- Ca1 Pt5 Si2 (Immm, #71): DFT-r2SCAN theoretical energy band gap 0.00 eV